At the DFT (r2SCAN) level, the (11-23) facet of Ti2HfB6 (R-3m) shows a work function of 4.36 eV.
At the DFT (r2SCAN) level, the (11-2) facet of AlNi10V3 (C2/m) shows a work function of 5.00 eV.
At the DFT (r2SCAN) level, the (0001) facet of W2Zr5Ge2C6 (P63/mmc) shows a work function of 5.66 eV.
At the DFT (r2SCAN) level, the (111) facet of Ga4ZnCuNbTi (P4/mmm) shows a work function of 4.12 eV.
At the DFT (r2SCAN) level, the (001) facet of GaNiBaO (P4/nmm) (no spin) shows a work function of 1.25 eV.
At the DFT (r2SCAN) level, the (10-10) facet of Sn3Mg3Sc2 (P63/mcm) shows a work function of 3.59 eV.
At the DFT (r2SCAN) level, the (10-14) facet of TaSc2C2 (P-3m1) shows a work function of 3.57 eV.
At the DFT-PBEsol level, the (110) facet of Pd6Ca2B (Fm-3m) shows a work function of 3.97 eV.
According to DFT (r2SCAN), the (111) facet of Al2CuRh (Cmme) has a work function of 4.38 eV.
According to DFT (r2SCAN), the (001) facet of ZrGaSe (P4/nmm) has a work function of 4.99 eV.
According to DFT (r2SCAN), the (100) facet of α-domeykite (tricopper arsenide) has a work function of 4.86 eV.
According to DFT (r2SCAN), the (212) facet of Os4Ta3Li (I41/amd) has a work function of 4.11 eV.
According to DFT (r2SCAN), the (10-13) facet of Ga3IrNi2 (P-3m1) (no spin) has a work function of 4.75 eV.
At the DFT (r2SCAN) level, the (010) surface of Ti7Tl2Ga2B8 (Pmn21) shows a work function of 4.43 eV.
According to DFT (r2SCAN), the (170) facet of Al2NiSc (Cmcm) (no spin) has a work function of 3.58 eV.
At the DFT (r2SCAN) level, the (010) facet of Ti9N7 (C2/m) shows a work function of 2.92 eV.
At the r2SCAN+rVV10 level, the (102) facet of Ir2Sb2TeS (P21) shows a work function of 4.96 eV.
At the DFT (LDA) level, the (20-21) facet of Pd3Ta (P63/mmc) shows a work function of 5.21 eV.
According to DFT (r2SCAN), the (0001) facet of Zr7Sc2N10 (R-3m) has a work function of 6.33 eV.
At the DFT (r2SCAN) level, the (111) facet of Rh3Co3Ta2 (Im-3m) shows a work function of 4.90 eV.
At the DFT (r2SCAN) level, the (123) facet of Al8Mg3Sr3 (Immm) shows a work function of 3.56 eV.
At the DFT (r2SCAN) level, the (10-12) facet of Ir2SrP2 (P3221) shows a work function of 4.20 eV.
At the DFT (r2SCAN) level, the (10-10) surface of La2Th3Ge3C (P63/mcm) shows a work function of 3.79 eV.
At the DFT (r2SCAN) level, the (0001) facet of RhRu3 (P-3m1) shows a work function of 5.04 eV.
According to DFT (r2SCAN), the (01-12) surface of ZrFe3 (R-3m) has a work function of 3.88 eV.
At the DFT (r2SCAN) level, the (01-11) facet of divanadium carbide (P-3m1) shows a work function of 4.70 eV.
At the DFT (r2SCAN) level, the (111) surface of PtCu3N (Pm-3m) shows a work function of 5.61 eV.
According to DFT-PBEsol, the (10-10) facet of Zr5CSb3 (P63/mcm) has a work function of 4.20 eV.
According to DFT (r2SCAN), the (100) facet of Zr3PS4 (C2/m) has a work function of 4.72 eV.
According to DFT (r2SCAN), the (01-13) facet of Hf6C3N5 (P-3m1) has a work function of 2.85 eV.
According to r2SCAN+rVV10, the (201) facet of Bi2AgTe4 (C2/m) has a work function of 4.92 eV.
At the DFT (r2SCAN) level, the (001) facet of trinickel phosphide (I-4) (no spin) shows a work function of 5.03 eV.